Li2Cu2HgZnSnSiS8 (P2)
functional: DFT-r2SCAN
theoretical density: 4.13 g/cm³
E_hull (compound itself excluded from the hull): 16 meV per atom
cohesive energy: 3.55 eV atom⁻¹

hexagonal Co5Ge2Bi (P63/mmc)
functional: r2SCAN+rVV10
theoretical density: 10.08 g/cm³
E_hull (compound itself excluded from the hull): 163 meV per atom
cohesive energy: 4.35 eV atom⁻¹
DOS at the Fermi level: 0.77 per eV per atom

monoclinic Zr8CN2 (C2/m)
functional: DFT-r2SCAN
theoretical density: 6.45 g/cm³
E_hull (compound itself excluded from the hull): 80 meV per atom
cohesive energy: 6.57 eV atom⁻¹
DOS at the Fermi level: 0.43 per eV per atom

NiAs-type MgSe (P63/mmc)
functional: DFT-r2SCAN
theoretical density: 3.99 g/cm³
E_hull (compound itself excluded from the hull): 269 meV per atom
lab value: MgSe (cubic): density = 4.2 g/cm³

tetragonal Sr4As2O (P4/nmm)
functional: DFT-r2SCAN
theoretical density: 4.25 g/cm³
E_hull (compound itself excluded from the hull): 70 meV per atom
cohesive energy: 4.03 eV atom⁻¹

orthorhombic NiB (nickel boride) (Pnma)
functional: DFT-r2SCAN
theoretical density: 7.28 g/cm³
E_hull (compound itself excluded from the hull): 10 meV per atom
cohesive energy: 5.66 eV atom⁻¹
DOS at the Fermi level: 0.36 per eV per atom
lab value: NiB (CrB type, Cmcm): density = 7.13 g/cm³

triclinic Nb9Mo2C9 (niobium molybdenum carbide) (P-1)
functional: DFT-r2SCAN
theoretical density: 7.79 g/cm³
E_hull (compound itself excluded from the hull): 28 meV per atom
cohesive energy: 7.46 eV atom⁻¹
DOS at the Fermi level: 0.33 per eV per atom

tetragonal BaWO4
functional: DFT-r2SCAN
theoretical density: 6.33 g/cm³
E_hull (compound itself excluded from the hull): -91 meV per atom
cohesive energy: 6.44 eV atom⁻¹
lab value: density = 6.4 g/cm³ (tetragonal)

tetragonal ZnBe3Te4 (zinc beryllium telluride) (P-4m2)
functional: DFT-r2SCAN
theoretical density: 5.20 g/cm³
E_hull (compound itself excluded from the hull): 15 meV per atom
cohesive energy: 3.22 eV atom⁻¹

GaF3 (Cmcm)
functional: DFT-r2SCAN
theoretical density: 3.90 g/cm³
E_hull (compound itself excluded from the hull): 10 meV per atom
cohesive energy: 4.26 eV atom⁻¹
lab value: GaF3 (R-3c): density = 4.47 g/cm³ (298 K), cohesive energy = 4.35 eV per atom (heats of formation)

monoclinic BiZn7O3F13 (P21)
functional: r2SCAN+rVV10
theoretical density: 5.69 g/cm³
E_hull (compound itself excluded from the hull): 37 meV per atom
cohesive energy: 3.76 eV atom⁻¹

tetragonal CsOs16Si14Sb2 (P4/mmm)
functional: DFT-r2SCAN
theoretical density: 12.70 g/cm³
E_hull (compound itself excluded from the hull): 62 meV per atom
cohesive energy: 6.39 eV atom⁻¹
DOS at the Fermi level: 0.30 per eV per atom

Cs2Na (P42/mnm)
functional: DFT-r2SCAN
theoretical density: 1.54 g/cm³
cohesive energy: 0.73 eV atom⁻¹
DOS at the Fermi level: 0.582 per eV per atom

cubic RbLiBaCaH6 (F-43m)
functional: DFT-r2SCAN
theoretical density: 2.95 g/cm³
cohesive energy: 2.54 eV atom⁻¹

tetragonal intermetallic KPtGa6 (P4/mmm)
functional: DFT-PBEsol
theoretical density: 6.94 g/cm³
DOS at the Fermi level: 0.30 per eV per atom

orthorhombic Mn10RhPd33I2 (manganese rhodium palladium iodide) (Amm2)
functional: DFT-r2SCAN
theoretical density: 10.07 g/cm³
E_hull (compound itself excluded from the hull): 33 meV per atom
DOS at the Fermi level: 0.82 per eV per atom